{"compound": "clean (110) surface of molybdenum", "system": "H2 adsorbed, 1.12 nm² cell", "method": "r2SCAN+rVV10", "shortest adsorbate–surface H–Mo distance (H of the adsorbate, Mo of the surface) [Å]": 1.88, "adsorption-induced strain of the molecule's most stretched H–H bond [%]": 17, "net Bader charge of the adsorbed molecule [e]": -0.17}